DFT results

PET-OMAD-S+D3(BJ) (machine-learned potential) predicts that C30H36Br2N2O4 [P-1] (at 1.5 GPa) has a minimum optical phonon frequency ω_min at the Γ point (imaginary modes negative) of 36.03 1/cm.
PET-MAD-S 1.6 (machine-learned potential) gives TaMoW₂ [No. 225] a minimum optical phonon frequency ω_min at the Γ point (imaginary modes negative) of 154.1 1/cm.